compound; symmetry; method; remark; energy of formation [eV/atom]
BiIn2SbTe6; Pm; r2SCAN+D3(BJ); -; -0.29
Zr6TeSSe10; P1; rev-vdW-DF2; -; -1.35
B2Al3N5; Imm2; MS-B86bl; -; -0.98
ZrCoNiZn; F-43m; LDA; doubtful: it includes the strain energy of another functional's geometry; -0.33
Y5GaSe4; I4/m; r2SCAN; doubtful: it includes the strain energy of another functional's geometry; -1.84
CaLa2YIn8; R3m; BLYP; doubtful: it includes the strain energy of another functional's geometry; -0.28
Ta2Co3Si; P63/mmc; r2SCAN; -; -0.41
Pb4MgSeS4; I4/m; PBEsol; -; -0.69
Rh2Al5; P6_3/mmc; LDA; doubtful: it includes the strain energy of another functional's geometry; -0.76
BaLaSr2Zn; Cmcm; vdW-DF3-opt1; doubtful: it includes the strain energy of another functional's geometry; -0.03
YAlC; Cmcm; PBEsol; -; -0.45
Cu2MoCl6; R3; r2SCAN+D3(BJ); -; -0.93
Y2Sc4As3Te3; P-1; r2SCAN+D3(BJ)-ATM+SOC; doubtful: it includes the strain energy of another functional's geometry; -1.62
NbPtGe; P-6m2; MS-PBEl; doubtful: it includes the strain energy of another functional's geometry; -0.58
Mg5Rh4Ga2; P-1; PET-OMat-S (machine-learned potential); -; -0.51
TaTi2Mo5; P4_2/mmc; MS1; doubtful: it includes the strain energy of another functional's geometry; -0.10
Ta4InC3; P6_3/mmc; PET-OMat-S (machine-learned potential); -; -0.56
Sr2FePtSn6; Amm2; LDA; doubtful: it includes the strain energy of another functional's geometry; -0.48
CmO2; Fm-3m; PBEsol; -; -2.95
CdHg4STe4; Imm2; PBEsol; -; -0.20
Ba2F5; Ibam; mBEEF; doubtful: it includes the strain energy of another functional's geometry; -3.55
Ti5Co6Zn; Immm; PET-OMat-S (machine-learned potential); -; -0.39
Mg3HfTiMnN6; C2; SevenNet-l3i5 (machine-learned potential); -; -1.12
CsMgTlTe2; C2/m; AM05; -; -0.82
MnRhCoSi; F-43m; MACE-MPA-0 (machine-learned potential); -; -0.48
Sr2ZnP2; Ibam; r2SCAN; -; -1.11
Li4IrO5; I4/m; HSE06; doubtful: it includes the strain energy of another functional's geometry; -1.39
Ti6Ga2Se; Fm-3m; HSE06; -; -0.38
Sc8TaSbS4; Amm2; TPSS; doubtful: it includes the strain energy of another functional's geometry; -1.19
Sc6In2O; Fm-3m; r2SCAN; -; -1.05
orthorhombic SrCuO2; -; MACE-MPA-0 (machine-learned potential); -; -1.86
MoCoNi2Si5; Imm2; PBEsol; -; -0.39